Calculated properties

tricarbonyl(2,3-dimethylbutadiene)ruthenium adsorbed on Mo(110), with half a layer of O in threefold hollows (2×1) (adsorbed without dissociation, 0.89/nm²) was studied in vdW-DF2 (remark: at best metastable, as a reacted form is lower in r2SCAN+rVV10), where its shortest bond from adsorbate C to surface Mo equals 2.36 Å.